DFT results

Q: What does r²SCAN+rVV10 give for rhombohedral Bi6 O12 W1 (R-3)?
A: The K_0 is 82 GPa.

Task: estimate the r²SCAN+rVV10 result for tetragonal Cu1 Ga5 Te8 (P-42m).
Answer: net magnetic moment μ 0.00 Bohr magnetons per atom

Q: What does r2SCAN give for the (100) surface of BaPbSi2O6 (Cmcm)?
A: The surface formation energy is 0.90 J/m2.

Task: estimate the DD-RSH-CAM with spin-orbit coupling result for AsSe2 (C2).
Answer: theoretical DD-RSH-CAM E_g(min. direct) − E_g(fundamental) 0.12 eV